Calculated properties

K3WO3F3 (space group R3), Ba substituting for K (site 2 of 3), 1 in 12
functional: r²SCAN
lattice constant a: 6.265 Å
lattice constant c: 15.20 Å
mean distance from the doped site to its 6 nearest neighbours: 2.591 Å
change in volume per atom: 0.765 %

KNaHgTe2 (space group I-4m2, No. 119), neutral Hg-on-Te antisite defect (HgTe), supercell of 25 atoms
functional: r²SCAN
mean outward shift of the defect site's first shell of neighbours: -0.281 Å
largest shift of a host atom: 0.812 Å

Cs2ZnS2 (space group Ibam, No. 72), Cs-site Ba (BaCs), site fraction 1/12
functional: r²SCAN
remark: doubtful: the run may have ended in a false, metastable or unconverged electronic or spin state
net spin moment of the cell: 0.221 μB
largest spin moment on one atom: 0.038 μB

ZrTa7Co2Ni2 (space group Cmm2, No. 35)
functional: SOGGA11
density of states within about 0.4 eV of the Fermi level: 0.936 states/eV per atom

Rb2PoCl6 (space group I4/m), (101) surface, 17.9 Å film
functional: HSEsol
electron affinity: 3.1 eV

CoCuAl2 (space group Fm-3m, No. 225)
functional: SevenNet-0 (machine-learned potential)
volume: 12 Å³/atom

Nb2CuZn3 (space group P63/mmc), (10-10) surface, 13.0 Å film
functional: vdW-DF-cx
density of states within about 0.2 eV of the Fermi level: 0.693 states/eV per atom

IrNiCu2Al4 (space group Cmm2), Co substituting for Ir, 1 in 4
functional: SevenNet-l3i5 (machine-learned potential)
substitution energy: 1.2 eV

Ga4Al2AsSb5 (100) surface (space group C2, No. 5), film thickness 19.2 Å
functional: r²SCAN
ionization energy: 4.9 eV

Ti2CoNi2Si4 (space group P-3m1, No. 164)
functional: r²SCAN
density of states within about 0.4 eV of the Fermi level: 0.474 states/eV per atom

TiTa6W5 (001) surface (space group Immm, No. 71), film thickness 20.5 Å
functional: HISS
remark: doubtful: it includes the strain energy of another functional's geometry
surface energy: 3.3 J/m2

TiPd2Zn3 (space group P4mm, No. 99), Zn-site Al (AlZn) (next to 5 Pd, 1 Ti and 8 Zn), site fraction 1/12
functional: GGA-PBEsol
lattice constant a: 3.174 Å
lattice constant c: 8.516 Å
mean distance from the doped site to its 14 nearest neighbours: 2.831 Å
change in volume per atom: 0.385 %

Ti3VC3 (space group Cmcm)
functional: MS0
density of states within about 0.4 eV of the Fermi level: 0.418 states/eV per atom

Fr4AuBr3 (space group Cmmm, No. 65), neutral Br-on-Au antisite defect (BrAu), supercell of 32 atoms
functional: HSE
mean outward shift of the defect site's first shell of neighbours: -0.014 Å
largest shift of a host atom: 0.016 Å

TaNbO5 (space group Cc, No. 9)
functional: DD-RSH-CAM
calculated widest gap near the Fermi level: 5.500 eV
calculated gap between filled and empty levels: 5.500 eV

Ag3PSe4 (space group Pmn21, No. 31), Ag-site Cr (CrAg) (site 2 of 2), site fraction 1/12
functional: DSH
calculated widest gap near the Fermi level: 0.980 eV
calculated gap between filled and empty levels: 0.980 eV
net spin moment of the cell: 5 μB
largest spin moment on one atom: 4.231 μB

V4O2H7F (space group P1, No. 1)
functional: GGA-PBEsol
shear modulus (Hill average): 27.37 GPa
Young's modulus (Hill average): 71.86 GPa
highest zone-centre vibration of the computed cell: 1720 cm⁻¹
largest spin moment on one atom: 1.432 μB
Poisson's ratio (Hill average): 0.313
longitudinal speed of sound in a polycrystal: 5.520 km/s

VRu3 (10-10) surface (space group P63/mmc, No. 194), film thickness 14.0 Å
functional: mBEEF
remark: doubtful: it includes the strain energy of another functional's geometry
surface energy: 2.4 J/m2

CaGa2SiN4 (space group I-42m)
functional: HISS+SOC
calculated band gap: 4.0 eV

K2SiAs2 (space group Ibam, No. 72), neutral interstitial H (H_i), supercell of 30 atoms
functional: r²SCAN
calculated widest gap near the Fermi level: 1.234 eV
calculated gap between filled and empty levels: 0.000 eV

MnPd2O6 (space group P-31m, No. 162), ultrathin sheet, 1-layer
functional: r2SCAN+rVV10
formation energy: -0.9 eV/atom

Rb2PtC6N6 (space group P-31m, No. 162)
functional: DD-RSH-CAM
calculated band gap: 10.4 eV

Be2ZnTe3 (010) surface (space group Cc, No. 9), film thickness 18.3 Å
functional: HISS+SOC
remark: doubtful: it includes the strain energy of another functional's geometry
surface energy: 0.4 J/m2

TiMnCoGa (space group F-43m, No. 216), neutral Ga-on-Ti antisite defect (GaTi), pure-element reservoirs, 32-atom supercell
functional: PET-OMat-S (machine-learned potential)
formation energy: 0.8 eV